harmonic transition-state theory on optB88-vdW//rev-vdW-DF2 predicts that the splitting of adsorbed SiI$_{3}$OH into adsorbed SiI$_{2}$OH and one iodine adatom on the silicon-terminated (10$\bar{1}$1) plane of hexagonal MoSi$_{2}$ (remark: the same calculation in rev-vdW-DF2 missed its lab check on barriers) has a log10 of the forward rate coefficient in s⁻¹ at 200 °C of 5.1, a log10 of the forward rate coefficient in s⁻¹ at 300 °C of 6.4, a log10 of the forward rate coefficient in s⁻¹ at 400 °C of 7.3 and a log10 γ at 300 °C, γ = reaction probability per gas-surface collision of -4.1.
RPBE-D3//r2SCAN+rVV10 gives Si(OEt)4 adsorbed on Si(100)-(2×1), with one F on each dimer atom (coverage 0.85 per nm², reacted: split into SiC6H15O3F (with F from the surface, unbound) and C2H5O (on Si), 1 Si-O bond opened) (remark: not checked against measurements; other products may be lower) a reactive adsorption energy relative to the gas-phase molecule (negative = exothermic) of -0.78 eV.
r²SCAN gives interstitial Sb in beta-Ga2O3 (space group C2/m) (in the lowest form on its migration path) (remark: a rival form or path lies close; not checked against measurements) a ΔV$_{rel}$ (q = +3, E$_{F}$ = E$_{V}$) of 21.0 Å^3 and a trace of the relaxation volume tensor for q = +3, E$_{F}$ at the CBM of 42.6 Å^3.
binary-encounter-Bethe (BEB) theory on Hartree-Fock orbitals with an ωB97M-V threshold predicts that gaseous Hf(MeCp)Me (name: methyl(methylcyclopentadienyl)hafnium) (remark: not checked against measurements; Hartree-Fock's electronic state may differ from DFT's; spin-contaminated) has a total electron impact ionisation cross-section at 8 eV of 0.822 Å², a total electron impact ionisation cross-section at 10 eV of 2.02 Å², a total electron impact ionisation cross-section at 12 eV of 3.70 Å², a total electron impact ionisation cross-section at 15 eV of 6.07 Å², a total electron impact ionisation cross-section at 20 eV of 10.7 Å² and a total electron impact ionisation cross-section at 30 eV of 17.0 Å².
LDA predicts that Sc-doped wurtzite AlN with Sc on 16.7% of cation sites (+3% biaxially strained (0001) film, disorder represented by a single Al$_{40}$Sc$_{8}$N$_{48}$ SQS, concerted polarization flip through the flat-layered hexagonal structure) (remark: the same calculation in r2SCAN+rVV10 missed its lab check; real films switch at far lower fields) has a homogeneous-switching coercive field from the path's steepest slope, forward of 12.9 MV/cm and an E$_{c}$,int from the path's maximum slope, backward direction of 12.9 MV/cm.
PBE0-D3(BJ)//ωB97X-D3(BJ) gives the gas-phase ion-pair formation e⁻ + ZrCp(NMe2)3 → Zr(NMe2)3⁺ + Cp⁻ + e⁻ (remark: not checked against measurements) a reaction threshold energy from thermochemistry at 0 K of 7.42 eV.
transition-state theory on rev-vdW-DF2//r2SCAN+rVV10 predicts that the reaction SnCl2(g) + H* → SnHCl2* (insertion in a surface bond) at a surface Ge atom next to Ge on H-covered Si(001)-2×1 (2.36 nm² cell) (remark: not checked against measurements) has a base-10 logarithm of the forward reaction rate (s⁻¹ per vacant site) for the gaseous reactant at 1 Torr and 400 °C of -4.5, a base-10 logarithm of the forward reaction rate (s⁻¹ per vacant site) for the gaseous reactant at 1 Torr and 600 °C of -3.0, a base-10 logarithm of the forward reaction rate (s⁻¹ per vacant site) for the gaseous reactant at 1 Torr and 800 °C of -2.1, a base-10 logarithm of the forward reaction rate (s⁻¹ per vacant site) for the gaseous reactant at 1 Torr and 1000 °C of -1.4, a lg(k/s⁻¹) for passage over the barrier from the adsorbed state at 400 °C of 2.9 and a lg(k/s⁻¹) for passage over the barrier from the adsorbed state at 600 °C of 5.2.
ωB97M-V//PBE0-D3(BJ) gives the gas-phase reaction Mo(SiMe3)F5 → MoF5 + SiMe3 (remark: not checked against measurements) a DH_298 (bond dissociation enthalpy) of 150.3 kJ/mol, a ΔG$_{r}$ at 298 K and 1 bar of 94 kJ/mol, a ΔG$_{r}$ at 500 K and 1 bar of 54 kJ/mol and a ΔG$_{r}$ at 700 K and 1 bar of 16 kJ/mol.
PW6B95-D3(BJ)//ωB97X-D3(BJ) (ωB97X-V for some structures) predicts that the gas-phase silylation Ru(C2H5)Cp(CO)2 + SiH4 → Ru(C2H5)(SiH3)(CO)2 + CpH (remark: not checked against measurements) has a molar reaction enthalpy Δ$_{r}$H at T = 298 K of 135.5 kJ/mol.
DD-r2SCAN predicts that the N$_{\mathrm{O}}$–V$_{\mathrm{O}}$ center in cubic Y$_{2}$O$_{3}$ (space group Ia$\bar{3}$) (ground-state configuration in each charge state) (remark: not checked against measurements) has a ΔV$_{rel}$ (q = -1, E$_{F}$ = E$_{V}$) of 5.3 Å^3, a trace of the relaxation volume tensor for q = -1, E$_{F}$ at the CBM of 0.7 Å^3, a lower bound over defect orientations of the formation energy change per unit tensile biaxial strain in the (001) plane, charge -1, Fermi level at VBM of -67 meV/%, a maximum dE_f/dε over defect orientations for biaxial tensile strain in the (001) plane, q = -1, E$_{F}$ at the VBM of -42 meV/%, a dE_f/dε for uniaxial stress ∥ [110] (ε > 0 in tension, q = -1, E$_{F}$ = E$_{VBM}$, min. over orientations) of -37 meV/% and a maximum strain derivative of the defect formation energy over orientations, uniaxial tension along [110], charge state -1, Fermi level at the VBM of -3 meV/%.
LDA predicts that Y/Al co-doped CaTiO$_{3}$ perovskite (1 Y replacing Ca and 1 Al replacing Ti per 8 f.u.) (SQS, no configurational averaging, zero stress, space group: P1, pseudocubic axes: a ≤ b ≤ c) (remark: the same calculation in r2SCAN+rVV10 missed its lab check; the cell is polar, so this may be a frozen ferroelectric's response) has a soft-mode frequency along the a axis of 94 cm⁻¹, a soft phonon frequency for polarization along b of 94 cm⁻¹, a soft phonon frequency for polarization along c of 137 cm⁻¹, a proportion of the ionic dielectric response along a arising from the soft phonon of 0.11, a proportion of the ionic dielectric response along b arising from the soft phonon of 0.13 and a soft-mode fraction of the ionic dielectric tensor component ε$_{ion}$,cc of 0.36.
ωB97X-D3(BJ) gives gaseous GeMe3(acac)⁻ (doublet, anion of: (acetylacetonato)trimethylgermane) (remark: the ion is at best metastable) a distance from the Ge centre to the nearest ligand C atom of 1.972 Å, a maximum centre-to-ligand Ge–C distance of 2.028 Å, a distance from the Ge centre to the nearest ligand O atom of 1.849 Å, a maximum centre-to-ligand Ge–O distance of 2.099 Å, a minimum C-Ge-C angle of 97 ° and a θ$_{max}$(C–Ge–C) of 121 °.
harmonic transition-state theory on RPBE//rev-vdW-DF2 gives the reaction CH2C* → CH2* + C* on Rh(111) a log10 of the forward rate coefficient in s⁻¹ at 200 °C of -3.9, a log10 of the forward rate coefficient in s⁻¹ at 300 °C of -1.0, a log10 of the forward rate coefficient in s⁻¹ at 400 °C of 1.1 and a log10 of the backward rate constant in site⁻¹ s⁻¹ at 300 °C and unit coverages of 3.5.
r²SCAN gives an O atom (neighbours Ga at 1.87 Å (which has 3 O), Zn at 2.01 Å (4 O), Zn at 2.01 Å (4 O), In at 2.14 Å (6 O); 2.82 Å from the defect) at an O vacancy (charge +1; the missing O was bonded to 2 Ga and 1 Zn; nearest metals Ga at 1.5 Å, Ga at 1.8 Å, Zn at 2.0 Å, In at 3.2 Å and Zn at 3.2 Å) in amorphous oxide with a metal composition of In:Ga:Zn = 1:1:2 (remark: a learned potential made the glass; the structure isn't a minimum in HSE06; this form is never the stable one in HSE06) a local s spin magnetization inside the PAW sphere of 0.004 electrons and a p-orbital spin population in the atom's PAW sphere of 0.064 electrons.
rev-vdW-DF2 predicts that RuF adsorbed on Ru(0001) precovered with 15.7 Si per nm² (1.02 nm² cell) (remark: this method missed its lab check on clean surfaces; the layer is metastable) has a formation energy relative to Ru(s), HF(g) and H$_{2}$(g) of -0.61 eV and an adsorption energy relative to that on the clean surface (positive = destabilized) of -0.86 eV.
transition-state theory on rev-vdW-DF2//r2SCAN+rVV10 predicts that the reaction O-H* + Mo(PhEt)2 → O-Mo(PhEt)(PhEt·H)* (Mo(PhEt)2 = bis(ethylbenzene)molybdenum) at a full inhibitor layer of aniline (bound by aniline + OH* → C6H6N* + H2O; 4.5 per nm²) on amorphous Al$_{2}$O$_{3}$ with 7.2×10¹⁴ OH/cm² (in-plane cell area 1.11 nm², pressure of the gas 10 Pa) (remark: not checked against measurements; a structure isn't fully relaxed; a surface atom is drawn up, over an unknown barrier; crowded by its periodic images; from a constrained structure, not a true saddle; one patch of a glass that a learned potential made; the final products' energy is unknown; the slab has a lower form; with estimated vibrations) has a log₁₀ of the net reaction rate per surface site (s⁻¹) at 150 °C, side reactions ignored of -108.2, a log₁₀ of the net reaction rate per surface site (s⁻¹) at 250 °C, side reactions ignored of -87.9 and a log₁₀ of the net reaction rate per surface site (s⁻¹) at 350 °C, side reactions ignored of -74.2.
ωB97M-V without VV10//ωB97X-D3(BJ) predicts that gaseous ZrCl(OH)3 (name: chlorotrihydroxozirconium) has a dipole moment μ of 3.68 D.
ωB97M-V//ωB97X-D3(BJ) predicts that gaseous BH(AsH3)⁺ (rearranged, cation of: (arsine)hydridoboron) has a ground state multiplicity M of 2.
LDA predicts that a 4-layer stack of MoS2 in AbA BcB AbA BcB stacking (sites lettered from the bottom, anions in capitals, doped by two symmetric gates, carriers at 300 K, atoms held fixed, steps are vacuum above minus below, each extrapolated to the plane midway between the outermost atoms) (remark: the same calculation in r2SCAN+rVV10 missed its lab check) has an electrostatic potential difference across the stack at a hole concentration of 3×10¹³ cm⁻² of -89.3 mV, an electrostatic potential difference across the stack at a hole concentration of 1×10¹³ cm⁻² of -91.9 mV, an electrostatic potential difference across the stack at a hole concentration of 0.3×10¹³ cm⁻² of -87.8 mV, a ΔV (undoped) of -84.9 mV, an electrostatic potential jump at a sheet electron density of 0.3×10¹³ cm⁻² of -85.3 mV and an electrostatic potential jump at a sheet electron density of 1×10¹³ cm⁻² of -82.3 mV.
r2SCAN+rVV10 predicts that a 5-atom Pd cluster on the bare m-HfO$_{2}$($\bar{1}$11) surface (energetically best mounded or standing shape) has a smallest Pd-Pd separation within the cluster of 2.52 Å, a minimum distance to surface O atoms of 2.10 Å, a q$_{B}$(cluster) of -0.03 e, a net Hirshfeld spin moment of the cluster of 1.9 μB and an adhesion energy of the cluster to the support, without cluster relaxation energy (positive = attractive) of 5.60 eV.
ωB97M-V//ωB97X-D3(BJ) gives gaseous V(NMe2)4⁻ (triplet, anion of: tetrakis(dimethylamido)vanadium) (remark: the singlet is spin-contaminated, so the true gap is probably about twice this) a triplet-to-singlet electronic energy change of 0.37 eV.
ωB97X-D3(BJ) predicts that gaseous CrS3 (name: chromium trisulfide) has a ZPE correction of 0.108 eV.
PBEsol on rescaled r2SCAN geometries gives a free-standing 1.21 nm diameter [100] nanowire of NbP (space group I41md) (24 atoms per repeat, as Nb12P12, 300 K, current along the wire) (remark: not checked against measurements) a Sharvin conductance of 5.90 G₀, a Sharvin conductance per unit area of 0.404 ×10¹⁵ S/m², a ballistic conductance per unit area relative to bulk of 6.26, a fraction of bulk conductivity at the same constant scattering time of 3.14 and a percentage of ballistic conductance carried by majority-spin electrons of 61 %.
HSE06 on r2SCAN geometries gives a Ga atom (bonded to 4 O; 3.07 Å from the defect) at an O vacancy holding two H (charge +2; as one H on metal and a hydroxyl; the missing O was bonded to 3 Ga; nearest metals Ga at 1.6 Å, Ga at 2.0 Å, Ga at 2.7 Å, Ga at 3.4 Å and Ga at 3.4 Å) in amorphous Ga-Zn-O with Ga:Zn = 2:1 (remark: such values missed their lab check; a learned potential made the glass; includes a lasting rearrangement of the glass) a ⁷¹Ga quadrupole coupling constant (C_Q) of 21.5 MHz.
PBEsol on HSE06 geometries gives the F$_{\mathrm{O}}$–V$_{\mathrm{O}}$ center in alpha-quartz SiO$_{2}$ (space group P3$_{2}$21) (charge state 0, total spin 1/2, approximate point group C1) a N↑ − N↓ summed over all F atoms of 0.01 electrons, a N↑ − N↓ summed over all O atoms of 0.28 electrons and a N↑ − N↓ summed over all Si atoms of 0.70 electrons.
r²SCAN predicts that interstitial H in Al3Ti (space group I4/mmm) (D022 structure) has a ΔV$_{rel}$, 256-site supercell of 1.7 Å^3, a minimum interatomic distance between the defect atom and Ti of 1.79 Å and a net atomic charge of the H defect atom from Bader analysis of -1.29 e.
r²SCAN gives AlN (space group P63mc) (wurtzite structure, under a constant hydrostatic tension of 2 GPa, in tension along [0001], other stresses relaxed, stress and strain counted from the hydrostatic state) (remark: not checked against measurements) an ideal strength in tension (first peak of the true stress vs. strain curve) of 40.2 GPa and a critical engineering strain ε$_{c}$ at peak tensile stress of 15 %.
ωB97M-V//ωB97X-D3(BJ) predicts that an intermediate minimum on the potential energy surface for the gas-phase ligand exchange AlF$_{3}$ + Al(CH$_{3}$)$_{2}$Cl → AlClF$_{2}$ + Al(CH$_{3}$)$_{2}$F (singlet, both breaking and forming bonds present) (remark: not checked against measurements) has a ΔH(298 K) relative to separated reactants of -176.4 kJ/mol.
B2GP-PLYP-D3(BJ)//ωB97X-D3(BJ) gives the gas-phase dissociative ionization e⁻ + acnac → CH3C(O)CHC(CH3)N + CH3⁺ + 2 e⁻ (parent molecule: the neutral radical of the 4-methylamino-3-penten-2-onato ligand) (remark: not checked against measurements; spin-contaminated) a reaction threshold energy from thermochemistry at 0 K of 12.75 eV.
r²SCAN gives an O atom (bonded to 1 In and 2 Ga; 3.27 Å from the defect) at an O vacancy (charge 0; the missing O was bonded to 4 In; nearest metals In at 1.9 Å, In at 2.1 Å, In at 2.2 Å, Ga at 3.3 Å and In at 3.6 Å) in amorphous In-Ga oxide (In:Ga = 1:2) (remark: such values missed their lab check; a learned potential made the glass) a nuclear quadrupole coupling constant C_Q of ¹⁷O of 5.14 MHz and a quadrupolar asymmetry of 0.71.
r2SCAN+rVV10 predicts that CpH adsorbed on bare RuAl(110) (undissociated, 1.00 molecules/nm²) (remark: this method missed its lab check) has an E$_{ad}$ (negative values indicate attraction to the surface) of -2.25 eV.
r²SCAN gives an O atom (bonded to 1 Ga and 2 Zn; 3.05 Å from the defect) at interstitial H (charge -1; as a hydroxyl; nearest metals Zn at 2.5 Å, In at 2.7 Å, Zn at 2.7 Å, Ga at 3.0 Å and Zn at 3.2 Å) in InGaZnO$_{4}$ (amorphous, low density, 5.24 g/cm³) (remark: not checked against measurements; a learned potential made the glass; metals trap two of the electrons, and in HSE06 such forms are almost never as stable as charge +1; includes a lasting rearrangement of the glass; without the cell's charged background, about 0.2 eV higher per unit of positive charge; with the core hole its sign may differ) a ΔE$_{B}$(O 1s, initial state) with respect to the pristine-film O average of -0.34 eV and an initial-state contribution to the O 1s binding energy shift, referenced to the same atom with no defect present of -0.38 eV.